R-3m Th3N4(01-15) on R-3 ZnSnF6(11-20) was studied in r²SCAN+rVV10, where its work of interfacial separation equals 1.55 J/m², its minimum interfacial distance equals 1.86 Å and its interface dipole Δ equals -2.47 eV. Within r²SCAN+rVV10 with HSE06 band edges, Ge₂Sb₂Te₅(0001) (P3̄m1) with a BN(0001) (P6₃/mmc) overlayer is found to have a band offset VBM(BN) − VBM(Ge₂Sb₂Te₅) of -1.91 eV and a band offset CBM(BN) − CBM(Ge₂Sb₂Te₅) of 3.27 eV. Within r²SCAN+rVV10, P4/mmm CoPt(001) on I4/mmm BaO2(001) (remark: this method failed a lab check: work of separation) is found to have a work of interfacial separation of 2.83 J/m². Y2Ni3B6 (Cmmm) was studied in r2SCAN meta-GGA, where its bulk modulus equals 196 GPa.